| Compound | Space group | System | Method | Remark | Result |
|---|---|---|---|---|---|
| dissociation of adsorbed N2H4 into adsorbed NH2NH and H on the Ru(0001) surface precovered with 1.9 MeCp ligands per nm² | - | simulation cell of 1.59 nm² in the surface plane | optB88-vdW//rev-vdW-DF2 | the same calculation in rev-vdW-DF2 missed its lab check on clean surfaces' barriers; the clean surface's cell may differ in width | ΔETS relative to the clean surface (gas-phase reference for both) 0.37 eV |
| uncovered (111) face of iridium | - | surface Ir atom (bonded to 9 Ir, and to C of the adsorbate; 0.1 Å above the adsorbate-free surface's top heavy atom) beside the adsorbed product of the step NMe2* → MeN=CH2* + H* (earlier: NMe2 is adsorbed alone), surface concentration Γ = 0.98 nm⁻² | r²SCAN on r²SCAN+rVV10 geometries | the product may have lower forms | ground-state partial charge on Ir from Bader analysis 0.06 e; Q_Bader of Ir (final state, incl. core-hole charge) -0.11 e |
| bare β-Ga2O3(010) | - | surface Ga atom (bonded to 3 O, and to C of the adsorbate; 0.1 Å above the adsorbate-free surface's top heavy atom; one of 2 alike) beside reacted AlMe3 (split into C2H6Al (on Ga and O) and CH3 (on Ga)), coverage 0.73 per nm² | PBEsol ΔSCF on r²SCAN+rVV10 geometries | its lab check passed, but had no case like this; the surface is metastable, as it has a lower form; other products may be lower | Ga 2p3/2 chemical shift referenced to the substrate's own Ga 2p3/2 line -0.17 eV |
| freestanding (001)-oriented monoclinic HfO2 (P21/c) thin film with a thickness of 6 cation layers | - | dopants in the second cation layer: 2 Sm for Hf and 1 O vacancy in a bare 2×1 cell of 53 Å² | PBEsol on r²SCAN+rVV10 geometries | not checked against measurements; includes a move of the O vacancy to the surface | Sm substitution energy, bixbyite-structure Sm2O3 consumed and monoclinic HfO2 produced 0.409 eV per Sm; doping-induced change in the vacuum level difference (dopant-side surface minus opposite surface) -1.06 eV |
| a-GaZnO (Ga:Zn = 2:1) | - | O atom (bonded to 2 Ga and 1 Zn; 2.80 Å from the defect) at interstitial H (charge -1; as H on metal; nearest metals Ga at 1.6 Å, Ga at 2.5 Å, Ga at 2.9 Å, Ga at 3.0 Å and Ga at 3.2 Å) | HSE06 on r²SCAN geometries | such values missed their lab check; a learned potential made the glass; usually not the lowest form at this charge | nuclear quadrupole coupling constant C_Q of ¹⁷O 6.14 MHz |
| homogeneous gas-phase protolytic reaction between TaH2F3 and H2 producing TaH3F2 and HF | - | - | ωB97M-V//ωB97X-D3(BJ) | this method missed its lab check on transition metals' reaction enthalpies | ΔrH(298 K) 156.6 kJ mol⁻¹; ΔG_rxn (100 °C, 1 bar) 147.6 kJ mol⁻¹; ΔG_rxn (200 °C, 1 bar) 145.4 kJ mol⁻¹; ΔG_rxn (300 °C, 1 bar) 143.2 kJ mol⁻¹; ΔG_rxn (400 °C, 1 bar) 141.2 kJ mol⁻¹ |
| Cu diffusion along the Σ11 symmetric tilt grain boundary of fcc Al with boundary plane (332) and tilt axis [1-10] | - | - | RPBE | the same calculation in r2SCAN missed its lab check | segregation energy relative to the most stable site in bulk Al (negative = favourable) -0.37 eV |
| a-InGaO (In:Ga = 3:1) | - | In atom (with a share of the trapped electrons; neighbours O at 2.13, 2.20, 2.22 and 2.37 Å; nearest metal In at 2.88 Å; 4.44 Å from the defect) at interstitial H (charge -1; as a hydroxyl; nearest metals In at 2.5 Å, Ga at 2.7 Å, In at 2.8 Å, In at 2.8 Å and In at 3.1 Å) | LAK ΔSCF on r²SCAN geometries | not checked against measurements; a learned potential made the glass; metals trap two of the electrons, and in HSE06 such forms are almost never as stable as charge +1; without the cell's charged background, about 0.2 eV higher per unit of positive charge | In 3d core-level binding energy shift relative to the In average in the defect-free film -0.61 eV |
| SF6 on anatase TiO2(101) after fluorination to 5.2 terminal and 5.2 bridging F per nm² | - | molecular adsorption, coverage 0.86 nm⁻² | RPBE-D3//r²SCAN+rVV10 | not checked against measurements | adsorption energy, defined as E(adsorbate/surface) − E(surface) − E(free adsorbate) -0.17 eV |
| clean (010)-oriented NiSi surface (Pnma convention, b shorter than a and c) | - | surface Si atom (bonded to 4 Ni and Si, and to N of the adsorbate; 0.1 Å above the adsorbate-free surface's top heavy atom) beside intact adsorbed SiH2(NEt2)2, surface concentration Γ = 0.44 nm⁻² | PBEsol ΔSCF on r²SCAN+rVV10 geometries | its lab check passed, but had no case like this; the thin slab distorts; the surface is metastable, as it has a lower form | binding energy of the Si 2p3/2 photoemission line (zero at the Fermi level, calibrated using one measured line) 100.28 eV; Si 2p3/2 chemical shift referenced to the substrate's own Si 2p3/2 line 0.52 eV |
| OH-terminated amorphous InGaZnO4 (6.9 OH nm⁻²) | - | N atom (in C12H29N3Ta; bonded to 2 C and Ta, and to Ga of the surface) of the adsorbed product of the step O-H* + Ta(NtBu)(NEt2)3 → O-Ta(NtBu)(NEt2)2* + HNEt2, surface concentration Γ = 0.86 nm⁻² | r²SCAN ΔSCF on r²SCAN+rVV10 geometries | not checked against measurements; one small patch, and a learned potential made the glass; the surface is metastable, as it has a lower form; the product may have lower forms | N 1s chemical shift referenced to N bonded to 2 C and Ta in gaseous tert-butylimidotris(diethylamido)tantalum 0.46 eV; initial-state part of the N 1s shift (relative to N bonded to 2 C and Ta in gaseous Ta(NtBu)(NEt2)3) 1.32 eV; final-state (screening) part of the N 1s shift (relative to N bonded to 2 C and Ta in gaseous Ta(NtBu)(NEt2)3) -0.86 eV |
| wurtzite AlN | - | Ti–Hf defect pair (TiAl–HfAl), charge 0, spin 1, about C1 symmetry, nucleus: Ti with 4 N at 1.99 to 2.11 Å, part of the defect and with the most spin | DFT-HSE06 | transition-metal guests' couplings missed their lab check; the orbital term is left out, and may be large | ⁴⁷Ti anisotropic hyperfine coupling b (A∥ = a + 2b) -7.56 MHz |
| Si-Si bond cleavage in SiHF2-SiH3 (a cluster model of silicon) by NH2O⁻ in aqueous solution | - | associative pathway, 3 additional explicit waters, etchant concentration 1 mol/L | ωB97M-V/SMD//B3LYP-D4 | this method missed its lab check; no saddle was found, so a constrained structure stands in for it | relative Gibbs energy of TS1 (Si-O formation, 25 °C, separated reactants taken as zero) 23.3 kJ mol⁻¹ |
| ZrSiO4 | I41/amd | F on O's site next to interstitial H, charge -1, spin 1/2, about C1 symmetry, nucleus: F with 1 Si at 1.96 Å, 1 H at 2.03 Å and 2 Zr at 2.25 to 2.30 Å, part of the defect, 2.3 Å from the atom with the most spin | DD-PBE0 on HSE06 geometries | - | isotropic part of the fluorine-19 hyperfine coupling 8.67 MHz; axial component b of the fluorine-19 hyperfine interaction (A∥ = a_iso + 2b) 12.5 MHz; spin-up minus spin-down electron count in the atom's Voronoi cell 0.022 electrons |
| reaction Sc(N(CH3)2)3(g) + SiH3N(CH3)2(g) → ScSi(s) + 4 CH3NCH2(g) + 7/2 H2(g) | - | - | optB88-vdW//rev-vdW-DF2 | this method missed its lab check, putting depositions too far uphill | ΔEel for the reaction 4.25 eV; free energy of reaction, ΔGr, at 200 °C and a partial pressure of 1 bar for each gas 0.10 eV; free energy of reaction, ΔGr, at 300 °C and a partial pressure of 1 bar for each gas -0.62 eV; free energy of reaction, ΔGr, at 400 °C and a partial pressure of 1 bar for each gas -1.34 eV |
| interstitial H near the interface of SiO2 on relaxed Si0.25Ge0.75(001) | - | 0.6 Å into the Si0.25Ge0.75 from interface 2, bonded to 2 Si at charge +1, bonded to 1 Si at charge -1 | HISS | one site in one model; shallow levels aren't counted; its rebonding leaves an atom further out short of a bond | stable charge state q at EF = EV (Si0.25Ge0.75) 1 e; stable charge q at the Si0.25Ge0.75 conduction-band edge Fermi level position -1 e |
| clean AlSb(110) | - | reaction SiH4(g) → SiH3* + H* (dissociative adsorption; SiH3 goes to the Sb atom and H to the Al atom) at two bonded surface atoms (bare Al and bare Sb), 1.61 nm² cell | transition-state theory on rev-vdW-DF2//r²SCAN+rVV10 | r2SCAN+rVV10 missed its lab check on barriers | log10 of the reaction rate per free site in s⁻¹ from the gas at 1 Torr and 400 °C -2.7; log10 of the reaction rate per free site in s⁻¹ from the gas at 1 Torr and 550 °C -1.6; log10 of the reaction rate per free site in s⁻¹ from the gas at 1 Torr and 700 °C -0.9; log₁₀ of the first-order rate constant for reaction from the adsorbed state, in s⁻¹, at 400 °C 4.3; log₁₀ of the first-order rate constant for reaction from the adsorbed state, in s⁻¹, at 550 °C 5.7; log₁₀ of the first-order rate constant for reaction from the adsorbed state, in s⁻¹, at 700 °C 6.7 |
| glassy GeS2 | - | one CO2 molecule, at rest in the lowest-energy site of one cell, centered 3.4 Å from the nearest atom of the pristine glass, shortest contact O–S 3.19 Å | r²SCAN+rVV10 | a learned potential made the glass | highest harmonic normal-mode frequency of the gas species with the glass network fixed 2400 cm^-1; guest harm. vib. freq. (2nd highest, glass fixed) 1350 cm^-1; 3rd highest harmonic frequency from the guest-only partial Hessian 630 cm^-1; ω_harm of the guest (4th highest mode, fixed host) 630 cm^-1; ω_harm of the guest (5th highest mode, fixed host) 90 cm^-1; ω_harm of the guest (6th highest mode, fixed host) 60 cm^-1 |
| one Ta adatom at the A step of Pt(111), the step with a square microfacet | - | - | transition-state theory on r²SCAN+rVV10 with PBEsol's prefactor | this method missed its lab check on barriers; the adatom is metastable, as it's lower once it enters or rearranges the surface; the program warned about an electronic state; the slab's magnetism may be an artefact; the prefactor is assumed, and may be tenfold off; only a scale, as the barrier is under 3 kT | Γex per path for step descent at 25 °C 2.6e+12 s⁻¹; Γex per path for step descent at 100 °C 2.7e+12 s⁻¹; Γex per path for step descent at 250 °C 2.8e+12 s⁻¹; Γex per path for step descent at 400 °C 2.9e+12 s⁻¹ |
| V_O–2H complex near the interface of m-HfO2(001) on a-SiO2 | - | a-SiO2 side of interface 1, d = 2.0 Å | TASK | one site in one model; the same calculation in HSE06 missed its lab check | E(+2/0) − Ev, m-HfO2 3.20 eV |
| 4H-SiC | P6_3mc, hexagonal | F–Mg defect pair (F_i–Mg_Si), 4H polytype, charge +1, spin 1, on the quasi-cubic site of Si, about Cs symmetry, nucleus: C with 3 Si at 1.85 to 1.87 Å and 1 Mg at 2.12 Å, with the most spin, mean of 2 alike | r²SCAN on HSE06 geometries | - | spin-up minus spin-down electron count in the atom's Voronoi cell 0.530 electrons |
| gaseous WClBr4 | - | name: tetrabromochlorotungsten | G0W0@ωB97X-D3(BJ)//ωB97X-D3(BJ) | not checked against measurements | ionisation energy of occupied level 1, counted from the highest, degenerate levels grouped 8.5 eV; ionisation energy of occupied level 2, counted from the highest, degenerate levels grouped 9.8 eV; ionisation energy of occupied level 3, counted from the highest, degenerate levels grouped 10.2 eV; ionisation energy of occupied level 4, counted from the highest, degenerate levels grouped 10.5 eV; ionisation energy of occupied level 5, counted from the highest, degenerate levels grouped 10.7 eV; ionisation energy of occupied level 6, counted from the highest, degenerate levels grouped 10.8 eV |
| WCl5 + bare TiN(111) (Ti-terminated) system | - | molecular adsorption, coverage 1.08 nm⁻² | rev-vdW-DF2 | the same calculation in r2SCAN+rVV10 missed its lab check; at best metastable, as a reacted form is lower in r2SCAN+rVV10 | adsorption energy, defined as E(adsorbate/surface) − E(surface) − E(free adsorbate) -8.11 eV |
| bare bixbyite Y2O3(111) | - | ligand transfer O* + SO2Cl2 → O-SO2Cl* + Cl*, which hands Cl to a top Y atom (originally bonded to 5 O), 1.94 nm² cell | HSE06-D3(BJ)//r²SCAN+rVV10 | not checked against measurements; the ligand ends on another atom | best-site reaction energy, ΔEr, with the separated reactants as the zero of energy -4.74 eV |